rhombohedral NiPd (R-3m) was studied in GGA-PBEsol, where its density of states N(E) averaged over approximately E_F ± 0.2 eV equals 1.578 states/eV per atom, its mean carrier speed at the Fermi energy equals 2.944 10⁵ m/s, its near-E_F spin polarization equals -76.28 % and its maximum local spin moment equals 0.836 Bohr magnetons. Within GGA-PBE, a (110)-oriented orthorhombic Fe2NiPt surface (Pmmm) (6.4 Å thick layer) is found to have a density of states N(E) averaged over approximately E_F ± 0.2 eV of 0.915 states/eV per atom, a near-E_F spin polarization of -61.87 % and a maximum local spin moment of 2.929 Bohr magnetons. Within GGA-PBE, a (001)-oriented α-HgNa surface (5.3 Å thick layer) is found to have a density of states N(E) averaged over approximately E_F ± 0.2 eV of 0.384 states/eV per atom. Within LDA (VWN), orthorhombic PtSi is found to have a density of states N(E) averaged over approximately E_F ± 0.2 eV of 0.245 states/eV per atom. The (010) surface of Ni2SiGe (Pmc21) (5.7 Å film) was studied in r²SCAN, where its density of states N(E) averaged over approximately E_F ± 0.2 eV equals 0.604 states/eV per atom. a (0001)-oriented hexagonal AgS3Ti3 surface (P6_3/mmc) (6.7 Å thick layer) was studied in GGA-PBEsol, where its density of states N(E) averaged over approximately E_F ± 0.2 eV equals 1.077 states/eV per atom. a (010)-oriented orthorhombic ordered TaW0.5Mo0.5 surface (Immm) (6.9 Å thick layer) was studied in GGA-PBEsol, where its density of states N(E) averaged over approximately E_F ± 0.2 eV equals 0.906 states/eV per atom. tetragonal CNTi2 (P4/mmm) was studied in rev-vdW-DF2, where its density of states N(E) averaged over approximately E_F ± 0.2 eV equals 0.323 states/eV per atom and its mean carrier speed at the Fermi energy equals 5.859 10⁵ m/s. A (111) slab of Fe3Pt (slab thickness of about 9 Å) was studied in GGA-PBEsol, where its density of states N(E) averaged over approximately E_F ± 0.2 eV equals 1.207 states/eV per atom and its maximum local spin moment equals 2.895 Bohr magnetons. The (11-20) surface of FeCoNi (P3m1) (6.1 Å film) was studied in GGA-PBEsol, where its density of states N(E) averaged over approximately E_F ± 0.2 eV equals 1.207 states/eV per atom, its near-E_F spin polarization equals -72.60 % and its maximum local spin moment equals 2.906 Bohr magnetons. Within GGA-PBE, LaPd2In (P63/mmc) is found to have a density of states N(E) averaged over approximately E_F ± 0.2 eV of 0.518 states/eV per atom. Within r²SCAN, tetragonal LaRhSi3 (I4mm) is found to have a density of states N(E) averaged over approximately E_F ± 0.2 eV of 0.335 states/eV per atom.